Q: What does GW (G₀W₀@PBEsol) give for RbCsSc2Se4 in P-6m2 (on the lattice of RbCsSc2S4)?
A: The theoretical direct band gap is 3.334 eV.

Q: What does hybrid DFT (HSE06) give for ordered Sc0.625Ga0.375N in P4mm?
A: The theoretical direct band gap is 1.443 eV.

Task: estimate the LDA (VWN) result for ordered ZrSe1.5Te0.5 in P3m1.
Answer: theoretical band gap 0.00 eV

Q: What does DFT (r2SCAN) give for MgBeGe2P4 in I-4?
A: The atomic volume is 19.7 Å³/atom.

Task: estimate the PBEsol+DMFT result for orthorhombic CuGeO3 (ε_biax = -0.5% in the (001) plane) (remark: not the ground state).
Answer: largest local d moment surviving at long times in the paramagnet 0.861 μ_B and largest instantaneous d-electron local moment 0.940 μ_B

Q: What does HSE06+D3 give for PtHgCl6 in C2/m (uniaxial strain ∥ [001]: +3%, transverse dimensions constant)?
A: The mean distance to the closest neighbouring atom is 2.353 Å, the shortest center-to-vertex distance in the Hg coordination polyhedron is 2.604 Å and the longest Hg bond length in the first coordination shell is 3.022 Å.

Task: estimate the DFT-PBEsol result for BeCd2MgS4 in Pm.
Answer: speed of sound (shear waves, polycrystal) 2.416 km/s and Θ_D (elastic) 291.9 K

Q: What does hybrid DFT (HSE06) give for SnZnNa2SeS3 in Cm?
A: The theoretical band gap is 2.13 eV.